DFT results

- Ca2CuNi2 (space group Immm), (0 1 3) slab, without spin polarization: r2SCAN vacuum work function 3.20 eV
- CuGa2Zr (space group P4/mmm), (3 1 1) slab: r2SCAN vacuum work function 3.79 eV
- Ga2Ir3Y (space group P6/mmm), (11-21) slab: r2SCAN vacuum work function 4.63 eV
- HfPd5Si (space group P4/mmm), (1 1 3) slab: r2SCAN vacuum work function 4.82 eV